Calculated properties

single gas-phase pair of neutral Ar and Y atoms, lowest electronic state found, head-on collision, by centre-of-mass energy by scalar-relativistic ωB97M-V (remark: not checked against measurements) => distance of closest approach (at 1 eV) 2.396 Å, distance of closest approach (at 3 eV) 2.078 Å, distance of closest approach (at 10 eV) 1.737 Å, distance of closest approach (at 30 eV) 1.422 Å, distance of closest approach (at 100 eV) 1.084 Å, distance of closest approach (at 300 eV) 0.810 Å
an isolated pair of neutral Mg and Re atoms, lowest electronic state found, head-on collision, by centre-of-mass energy by scalar-relativistic CCSD(T) (remark: not checked against measurements; lacks spin-orbit coupling, which matters here) => distance of closest approach (at 3 eV) 2.000 Å, distance of closest approach (at 10 eV) 1.621 Å, distance of closest approach (at 30 eV) 1.315 Å, distance of closest approach (at 100 eV) 1.023 Å
an isolated pair of neutral V and I atoms, lowest electronic state found, head-on collision, by centre-of-mass energy by scalar-relativistic ωB97M-V (remark: not checked against measurements) => distance of closest approach (at 1 eV) 1.947 Å, distance of closest approach (at 3 eV) 1.862 Å, distance of closest approach (at 10 eV) 1.677 Å, distance of closest approach (at 30 eV) 1.437 Å, distance of closest approach (at 100 eV) 1.139 Å, distance of closest approach (at 300 eV) 0.871 Å
single gas-phase pair of neutral Si and Sn atoms, lowest electronic state found, head-on collision, by centre-of-mass energy by scalar-relativistic PBE0 (remark: not checked against measurements) => distance of closest approach (at 1000 eV) 0.549 Å, distance of closest approach (at 3000 eV) 0.3712 Å
single gas-phase pair of neutral P and Ga atoms, lowest electronic state found, head-on collision, by centre-of-mass energy by scalar-relativistic LDA (remark: not checked against measurements) => distance of closest approach (at 1000 eV) 0.483 Å, distance of closest approach (at 3000 eV) 0.3216 Å
single gas-phase pair of neutral S and Kr atoms, lowest electronic state found, head-on collision, by centre-of-mass energy by scalar-relativistic MP2 (remark: not checked against measurements) => distance of closest approach (at 1000 eV) 0.525 Å
single gas-phase pair of neutral B and Na atoms, lowest electronic state found, head-on collision, by centre-of-mass energy by scalar-relativistic Hartree-Fock (remark: not checked against measurements) => distance of closest approach (at 1 eV) 1.855 Å, distance of closest approach (at 3 eV) 1.574 Å, distance of closest approach (at 10 eV) 1.189 Å, distance of closest approach (at 30 eV) 0.859 Å, distance of closest approach (at 100 eV) 0.605 Å, distance of closest approach (at 300 eV) 0.4173 Å
single gas-phase pair of neutral Se and Xe atoms, lowest electronic state found, head-on collision, by centre-of-mass energy by scalar-relativistic PBE0 (remark: not checked against measurements) => distance of closest approach (at 1000 eV) 0.681 Å, distance of closest approach (at 3000 eV) 0.478 Å
single gas-phase pair of neutral Be and Cr atoms, lowest electronic state found, head-on collision, by centre-of-mass energy by scalar-relativistic MP2 (remark: not checked against measurements) => distance of closest approach (at 1 eV) 1.782 Å, distance of closest approach (at 3 eV) 1.577 Å, distance of closest approach (at 10 eV) 1.184 Å, distance of closest approach (at 30 eV) 0.898 Å, distance of closest approach (at 100 eV) 0.668 Å, distance of closest approach (at 300 eV) 0.4615 Å
single gas-phase pair of neutral Se and Tl atoms, lowest electronic state found, head-on collision, by centre-of-mass energy by scalar-relativistic r2SCAN (remark: not checked against measurements; lacks spin-orbit coupling, which matters here) => distance of closest approach (at 1 eV) 1.912 Å, distance of closest approach (at 3 eV) 1.833 Å, distance of closest approach (at 10 eV) 1.666 Å, distance of closest approach (at 30 eV) 1.451 Å, distance of closest approach (at 100 eV) 1.184 Å
single gas-phase pair of neutral He and Cu atoms, lowest electronic state found, head-on collision, by centre-of-mass energy by scalar-relativistic CCSD(T) (remark: not checked against measurements) => distance of closest approach (at 1000 eV) 0.223 Å, distance of closest approach (at 3000 eV) 0.1238 Å
an isolated pair of neutral Cl and Pd atoms, lowest electronic state found, head-on collision, by centre-of-mass energy by scalar-relativistic CCSD(T) (remark: not checked against measurements) => distance of closest approach (at 1 eV) 1.718 Å, distance of closest approach (at 3 eV) 1.638 Å, distance of closest approach (at 10 eV) 1.475 Å, distance of closest approach (at 30 eV) 1.266 Å, distance of closest approach (at 100 eV) 1.012 Å, distance of closest approach (at 300 eV) 0.796 Å